Simulation summary

Within detailed balance with unit sticking on RPBE//rev-vdW-DF2, HCN adsorbed on N-terminated ε-TaN(10-11) (remark: the same calculation in rev-vdW-DF2 missed its lab check on binding energies) is found to have a log10 of the desorption rate constant in s⁻¹ (200 °C) of -8.3, a log10 of the desorption rate constant in s⁻¹ (300 °C) of -3.8 and a log10 of the desorption rate constant in s⁻¹ (400 °C) of -0.7.